Calculated properties

the barium sulfide BaS3 in P-421m, #113 was studied in r²SCAN+rVV10, where its formation energy per atom equals -1.32 eV atom⁻¹.

The (110) surface of molybdenum manganese carbide Mo3Mn3C in Fd-3m, #227 was studied in r²SCAN, where its surface energy γ equals 2.68 J/m^2.

Within a fit to the RPA's screening (on r²SCAN's bands), ordered Sr0.5Ca0.5HfO3 in Imm2, #44 is found to have a screening wave vector of 1.45 Å⁻¹.

Within r²SCAN+rVV10, Ni3Cu7 intermetallic in C2/m, #12 is found to have a shear modulus of 69 GPa and an E-modulus of 184 GPa.

Within r²SCAN, the platinum germanide Pt5Ge2 in C2/c, #15 is found to have a theoretical energy band gap of 0.00 eV.

Within r²SCAN+rVV10, the scandium nitride Sc5N4 in R-3m, #166 is found to have an elongation of the crystal's equilibrium form of 1, a flatness of the equilibrium crystal shape of 1.08, a Wulff area ratio A_{hkl}/A_total for the dominant form of 85 %, a Wulff-averaged surface energy of 1.577 J/m^2 and an E_form (5 nm NP) of -1.826 eV atom⁻¹.

Mg8Pd intermetallic in I4/mmm, #139 was studied in r²SCAN+rVV10, where its mean atomic volume equals 20.4 Å3/atom.

Within r²SCAN+rVV10, the gadolinium tungsten oxide Gd6WO12 in R-3, #148 is found to have a magnetic moment of 0.00 Bohr magnetons per atom.

Sr2Cd3 intermetallic in Cmcm, #63 was studied in r²SCAN, where its formation energy per atom equals -0.34 eV atom⁻¹.

Within HSE, K3SbSe4 in I-43m, #217 is found to have a theoretical energy band gap of 2.39 eV.

ordered Mg0.2Hg0.4Cd0.4Te in I-4m2, #119 was studied in the study of doping limits (r²SCAN+rVV10, against HSE06's band edges), where its upper limit of the Fermi level under n-type doping, measured down from the CBM equals -0.11 eV, its p-type doping limit above the VBM equals -0.05 eV and its higher of the two doping limits, each measured into the gap from its band edge equals -0.05 eV.

Within HSE, ordered Cd0.2Zn0.8O in Cmc21, #36 is found to have a theoretical minimum vertical gap between the valence and conduction bands of 2.10 eV and a bandgap calculated with spin–orbit coupling (SOC) of 2.09 eV.

Sr3PrMg8(PO4)8 in P3, #143 was studied in PBE0, where its crystal density equals 3.12 g/cc and its energy relative to competing phases equals 56 meV per atom.

The (10-1) surface of La2IrGa in P21/m was studied in r²SCAN, where its work function Φ equals 2.42 eV.

the lanthanum magnesium oxide La4Mg3O9 in Cc, #9 was studied in a fit to the RPA's screening (on r²SCAN's bands), where its screening wave vector equals 1.38 Å⁻¹.

Cs2SiS3 in C2/m was studied in r²SCAN, where its mean atomic volume equals 33.8 Å3/atom.